Ag2Mg2AlV3O12 (Cc), (010) surface | DFT (PBEsol) | ionisation energy 5.9 eV
Mg2NiF6 (P42/mnm), (110) surface | DFT (r2SCAN) | ionisation energy 7.1 eV
Cs1 Nd1 S2 (R3̄m, no. 166), (101̄4) slab | r2SCAN+rVV10 (remark: 4f levels left out) | ionisation energy 4.5 eV
Ca2 O4 Ti1 (Pbca, no. 61), (010) slab | DFT (r2SCAN) | ionisation energy 6.3 eV
NiNb2O6 (Pbcn), (211) surface | r2SCAN+U | ionisation energy 6.8 eV
N2 O1 Si2 (Aea2, no. 41), (100) slab | DFT (r2SCAN) | ionisation energy 7.1 eV
Te3 Th1 Tl2 (Fddd, no. 70), (010) slab | r2SCAN+rVV10 | ionisation energy 4.9 eV
Sr5O2(AsO3)(AsO4) (P21), (100) surface | DFT (r2SCAN) | ionisation energy 3.7 eV